r2SCAN on HSE06 geometries run on monoclinic ZrO₂ (space group P2₁/c), Sn(Zr) center, charge +1, spin 1/2, about C1 symmetry, nucleus: O with 1 Sn at 2.17 Å and 2 Zr at 2.22 to 2.27 Å, with the most spin finished: oxygen-17 quadrupole coupling constant (QCC) = -10.0 MHz, spin density integrated over the atom's Voronoi cell = 0.652 electrons